Computed values

Formula; Symmetry; Case; Method; Remark; Result
trigonal Nb6CN2; No. 162; -; PET-OMat-S (machine-learned potential); -; bulk modulus B0 232 GPa
In2AlPAs2; P1; Si substituting for Al (next to 4 As), 1 in 4; TM; doubtful; "total spin magnetic moment of the cell 0.219 Bohr magnetons; maximum local spin moment 0.029 Bohr magnetons"
tetragonal PdAu4Ag3; No. 139; -; DFT (PBEsol); -; average volume per atom 16 Å^3/atom
orthorhombic Fe4Co2Pt5Ni5; No. 38; Ga incorporated on the Pt sublattice (next to 2 Co, 4 Fe, 2 Ni and 4 Pt), 1 in 10; vdW-DF2; -; "D(E) averaged from about 0.4 eV below to about 0.4 eV above EF 0.961 states/eV per atom; DOS spin polarization near EF -54.32 %; total spin magnetic moment of the cell 38.07 Bohr magnetons; maximum local spin moment 2.852 Bohr magnetons"
La2Ir4AlSn3; P-4m2; Ge substituting for Al, 1 in 4; DFT (r2SCAN); -; ΔE_sub 0.4 eV
hexagonal BaTlSb; No. 186; (10-10)-oriented surface, 12.6 Å film; HISS; -; calculated E_gap 0.7 eV
tetragonal Zr2Nb2Pd; No. 139; neutral vacant Zr site, 25-atom cell, from the pure elements; hybrid DFT (HSE06); doubtful: it includes the strain energy of another functional's geometry; E_form 3.1 eV
orthorhombic ordered In0.5Ga0.5Se; No. 51; -; GW (G0W0@r²SCAN); -; "calculated widest gap in the density of states around EF 1.728 eV; calculated E_gap (HOMO-LUMO) 1.728 eV"